First-principles data

Within r2SCAN+SOC, a neutral vacant indium site ($\mathrm{Va_{In}}$) in cubic Ba-Ru-In compound BaRuIn$_{3}$ [Pm-3m, #221] (40-atom cell) is found to have a density of electronic states g(E) within roughly 0.4 eV on either side of the Fermi level of 0.561 states/eV per atom.
Within SCAN+rVV10, 1T-tantalum disulfide is found to have a density of electronic states g(E) within roughly 0.4 eV on either side of the Fermi level of 0.443 states/eV per atom.
Within HSE, a neutral H interstitial in Hf3ZrN2 [C2/m] (36-atom cell) is found to have a density of electronic states g(E) within roughly 0.4 eV on either side of the Fermi level of 0.462 states/eV per atom.
Zn substituting for Co in Ir2CoNi [I4/mmm] (20% Zn) was studied in GGA-PBEsol, where its density of electronic states g(E) within roughly 0.4 eV on either side of the Fermi level equals 1.438 states/eV per atom, its spin polarization around the Fermi energy equals -9.54 % and its highest spin moment of any atom equals 0.565 Bohr magnetons.
Within r²SCAN, a lead substitutional on indium ($\mathrm{Pb_{In}}$) (site 1 of 2) in rhombohedral indium telluride In$_{3}$Te$_{4}$ [R-3m, #166] (1 in 12) is found to have a density of electronic states g(E) within roughly 0.4 eV on either side of the Fermi level of 0.208 states/eV per atom.
A neutral Co-on-Ni antisite in Zr4CoNi [I422] (24-atom cell) was studied in HSE, where its density of electronic states g(E) within roughly 0.4 eV on either side of the Fermi level equals 0.869 states/eV per atom.
Within DFT-LDA, rhombohedral cobalt gold silicide Co$_{2}$AuSi$_{4}$ [R-3m, #166] is found to have a density of electronic states g(E) within roughly 0.4 eV on either side of the Fermi level of 0.396 states/eV per atom.
cubic Pd-Al compound Pd$_{3}$Al [Pm-3m, #221] was studied in r²SCAN, where its density of electronic states g(E) within roughly 0.4 eV on either side of the Fermi level equals 0.682 states/eV per atom.
Within HSE, a neutral platinum-on-titanium antisite defect ($\mathrm{Pt_{Ti}}$) (13-fold site) in monoclinic titanium platinum silicide Ti$_{3}$Pt$_{4}$Si$_{4}$ [C2/m, #12] (33-atom cell) is found to have a density of electronic states g(E) within roughly 0.4 eV on either side of the Fermi level of 0.340 states/eV per atom.
A neutral magnesium-on-aluminum antisite defect ($\mathrm{Mg_{Al}}$) in trigonal Mg-Y-Pt-Al compound Mg$_{3}$Y$_{3}$Pt$_{2}$Al [P31m, #157] (54-atom cell) was studied in HSEsol, where its density of electronic states g(E) within roughly 0.4 eV on either side of the Fermi level equals 0.590 states/eV per atom.
Within r2SCAN+D3(BJ), a copper substitutional on gold ($\mathrm{Cu_{Au}}$) in tetragonal Be-Au compound Be$_{12}$Au [I4/mmm, #139] (1 in 4) is found to have a density of electronic states g(E) within roughly 0.4 eV on either side of the Fermi level of 0.229 states/eV per atom.
Neutral interstitial nitrogen ($\mathrm{N_{i}}$) in rhombohedral palladium thallium sulfide Pd$_{3}$Tl$_{2}$S$_{2}$ [R-3m, #166] (28-atom cell) was studied in HSE12s, where its density of electronic states g(E) within roughly 0.4 eV on either side of the Fermi level equals 0.351 states/eV per atom.
Within GGA-PBEsol, a neutral nickel-on-sulfur antisite defect ($\mathrm{Ni_{S}}$) (next to 4 Co) in rhombohedral cobalt nickel vanadium sulfide Co$_{4}$NiVS$_{8}$ [R3m, #160] (28-atom cell) is found to have a density of electronic states g(E) within roughly 0.4 eV on either side of the Fermi level of 0.548 states/eV per atom, a spin polarization around the Fermi energy of -23.88 %, a total spin moment m$_{s}$ of the cell of 4.339 Bohr magnetons and a highest spin moment of any atom of 1.349 Bohr magnetons.
HfZrAuAg [P4mm] was studied in r²SCAN, where its density of electronic states g(E) within roughly 0.4 eV on either side of the Fermi level equals 0.491 states/eV per atom.
Within WC, a gallium substitutional on germanium ($\mathrm{Ga_{Ge}}$) in orthorhombic WMoGeSi$_{3}$ [Cmcm, #63] (25% Ga) is found to have a density of electronic states g(E) within roughly 0.4 eV on either side of the Fermi level of 0.220 states/eV per atom.
Within r²SCAN, a silver substitutional on zinc ($\mathrm{Ag_{Zn}}$) in monoclinic Ca-Pt-Zn compound Ca$_{3}$Pt$_{7}$Zn$_{2}$ [C2/m, #12] (1 in 6) is found to have a density of electronic states g(E) within roughly 0.4 eV on either side of the Fermi level of 0.480 states/eV per atom.
A zinc substitutional on gallium ($\mathrm{Zn_{Ga}}$) in monoclinic indium gallium antimonide In$_{2}$GaSb$_{3}$ [C2/m, #12] (1 in 4) was studied in DFT-LDA, where its density of electronic states g(E) within roughly 0.4 eV on either side of the Fermi level equals 0.395 states/eV per atom.
Within vdW-DF-cx, an iron substitutional on platinum ($\mathrm{Fe_{Pt}}$) in NiAs-type PtSn [P6$_{3}$/mmc, #194] (1 in 16) is found to have a density of electronic states g(E) within roughly 0.4 eV on either side of the Fermi level of 0.411 states/eV per atom, a spin polarization around the Fermi energy of -11.39 % and a highest spin moment of any atom of 2.261 Bohr magnetons.
A neutral Ga interstitial in MgAu8Ga2 [P-1] (33-atom cell) was studied in GGA-PBEsol, where its density of electronic states g(E) within roughly 0.4 eV on either side of the Fermi level equals 0.277 states/eV per atom.
Within GGA-PBEsol, a neutral tantalum-on-copper antisite defect ($\mathrm{Ta_{Cu}}$) in cubic Ta-Cu compound Ta$_{3}$Cu [Pm-3n, #223] (32-atom cell) is found to have a density of electronic states g(E) within roughly 0.4 eV on either side of the Fermi level of 0.983 states/eV per atom.
Neutral interstitial carbon ($\mathrm{C_{i}}$) in tetragonal rhodium palladium silicide Rh$_{2}$PdSi$_{2}$ [P4/mbm, #127] (30-atom cell) was studied in GGA-PBEsol, where its density of electronic states g(E) within roughly 0.4 eV on either side of the Fermi level equals 0.329 states/eV per atom.
Within GGA-PBEsol, monoclinic Zr$_{3}$TiCo$_{2}$Ni$_{2}$Ge$_{4}$ [Pm, #6] is found to have a density of electronic states g(E) within roughly 0.4 eV on either side of the Fermi level of 0.690 states/eV per atom and an enthalpy of mixing ΔH$_{mix}$ from the Pmc21 end members Zr$_{2}$CoNiGe$_{2}$ and Ti$_{2}$CoNiGe$_{2}$ of 6.592 meV/atom.
Within r²SCAN, InSn2Sb3 [I4/mmm] (remark: doubtful) is found to have a density of electronic states g(E) within roughly 0.4 eV on either side of the Fermi level of 0.450 states/eV per atom.
Within HSE, an iron substitutional on nickel ($\mathrm{Fe_{Ni}}$) in η-Ti$_{4}$Ni$_{2}$O (1 in 8) is found to have a density of electronic states g(E) within roughly 0.4 eV on either side of the Fermi level of 0.362 states/eV per atom, a spin polarization around the Fermi energy of 14.65 %, a total spin moment m$_{s}$ of the cell of 9.361 Bohr magnetons and a highest spin moment of any atom of 2.820 Bohr magnetons.
Within r2SCAN+D3(BJ), Ag substituting for Cu in SrCu4As2 [P42/mnm] (1 in 16) is found to have a density of electronic states g(E) within roughly 0.4 eV on either side of the Fermi level of 0.216 states/eV per atom.
Within HSE, Ti substituting for Mo (next to 7 Mo, 6 Nb and 1 V) in NbVMo3 [C2/c] (1 in 18) is found to have a density of electronic states g(E) within roughly 0.4 eV on either side of the Fermi level of 0.589 states/eV per atom.
A molybdenum substitutional on iron ($\mathrm{Mo_{Fe}}$) in δ-FeAl$_{3}$Si$_{2}$ [Pbcn, #60] (1 in 4) was studied in GGA-PBEsol, where its density of electronic states g(E) within roughly 0.4 eV on either side of the Fermi level equals 0.337 states/eV per atom.
tetragonal niobium tungsten silicide NbW$_{3}$Si$_{8}$ [P4/mmm, #123] was studied in HISS, where its density of electronic states g(E) within roughly 0.4 eV on either side of the Fermi level equals 0.149 states/eV per atom.
Within HSE, a gold substitutional on ruthenium ($\mathrm{Au_{Ru}}$) in cubic W-Ru compound WRu$_{12}$ [Im-3, #204] (1 in 24) is found to have a density of electronic states g(E) within roughly 0.4 eV on either side of the Fermi level of 0.819 states/eV per atom.
A neutral vacant yttrium site ($\mathrm{Va_{Y}}$) (next to 2 B and 4 Se) in tetragonal Y$_{5}$BSe$_{4}$ [I4/m, #87] (40-atom cell) was studied in OFR2, where its density of electronic states g(E) within roughly 0.4 eV on either side of the Fermi level equals 0.305 states/eV per atom.
trigonal Sc-Co-Zn compound ScCoZn [P31m, #157] was studied in optPBE-vdW, where its density of electronic states g(E) within roughly 0.4 eV on either side of the Fermi level equals 0.749 states/eV per atom.
Within SOGGA, tetragonal Ba-Mg-Ga-Al compound Ba$_{2}$MgGa$_{4}$Al$_{3}$ [P-4m2, #115] is found to have a density of electronic states g(E) within roughly 0.4 eV on either side of the Fermi level of 0.314 states/eV per atom.